Computed values

- amorphous Si36N22C28H54 (SiCN:H, [H] = 39 at.%), reaction Si-H + HCl → Si-Cl + H2 of one molecule with one Si-H bond, at one 1.49 Å bond picked as typical, with the attacked Si bonded to 2 H and 2 C, and the leaving H to 1 Si, in the product: r2SCAN+rVV10 (remark: the glass is a bond-switching model) distance of the molecule's chlorine atom from the attacked silicon atom 2.10 Å
- amorphous carbon-doped silicon oxide (SiCOH) with a methyl/Si molar ratio of two thirds (represented by Si27C18O45H54), reaction Si-O + HBr → Si-Br + H-O of one molecule with one Si-O bond, mean over 3 typical bonds: PBE0-D3(BJ) on r2SCAN+rVV10 geometries (remark: the same calculation in r2SCAN+rVV10 missed its lab check on reaction energies; the glass is a bond-switching model) energy of the product minus that of the free molecule plus the empty glass 0.49 eV
- reaction RuCp2* → Ru(Cp)* + (Cp)* on Ru(0001) precovered with 5.0 O per nm², 1.59 nm² cell: rev-vdW-DF2 (remark: DFT didn't follow the whole path) TS Ru···C distance (bond cleavage) 2.27 Å, magnitude of the TS imaginary frequency with the slab atoms held fixed 44 cm^-1, net charge on the adsorbate at the saddle point (Bader partitioning) 0.11 e, change in forward activation energy on including zero-point energy -0.12 eV
- underdense amorphous InGaZnO4 of density 5.24 g/cm³, O atom (bonded to 2 Ga and 1 Zn; 3.45 Å from the defect) at interstitial H (charge +1; as a hydroxyl; nearest metals Zn at 2.4 Å, Zn at 2.5 Å, In at 2.7 Å, Ga at 3.5 Å and In at 3.6 Å): r2SCAN meta-GGA (remark: such values missed their lab check; a learned potential made the glass) C_Q (e²qQ/h) of ¹⁷O -5.78 MHz, η (EFG) 0.65
- the gas-phase dissociation CdH2 → CdH + H: B2GP-PLYP-D3(BJ)//ωB97X-D3(BJ) (remark: not checked against measurements) BDE at 0 K 2.93 eV
- InCl2⁺ + SiCl3 + 2e⁻ channel in electron ionization of gas-phase In(SiCl3)Cl2: PBE0-D3(BJ)//ωB97X-D3(BJ) (remark: not checked against measurements) thermochemical reaction threshold ΔE(0 K) 10.57 eV
- silanol-terminated α-quartz SiO2(0001) slab (geminal SiOH: 9.7 nm⁻²), Al atom (bonded to 3 C, and to O of the surface) of intact adsorbed AlMe3, coverage 0.70 per nm²: r2SCAN on r2SCAN+rVV10 geometries initial-state Bader charge of Al (no core hole) 2.31 e, Bader charge on Al in the core-hole state, including the charge of the hole 2.40 e, Bader electrons gained by the adsorbate upon core-hole creation (overestimates the charge transfer) 0.13
- non-crystalline In-Ga oxide of metal composition In:Ga = 1:1, Ga atom (bonded to 4 O at 1.80 to 1.92 Å), defect-free, quenched sample 1: HSE06 on r2SCAN geometries (remark: such values missed their lab check; a learned potential made the glass) C_Q(⁷¹Ga) -23.0 MHz